First-principles data

- LaAg2 in Imma: r2SCAN meta-GGA absorption of a small sphere in water (400 to 700 nm) 33 μm²/μm³, absorption of a small sphere in water (700 to 1350 nm) 4.3 μm²/μm³
- TlCo2SnCl8 in R-3: r2SCAN+U+rVV10 field gradient Vzz (Tl) 3.65 ×10²¹ V/m², field gradient's asymmetry (Tl) 0.00, field gradient Vzz (Co) 0.27 ×10²¹ V/m², field gradient's asymmetry (Co) 0.00, quadrupole coupling size (Co) 2.70 MHz, highest NQR line (Co) 0.579 MHz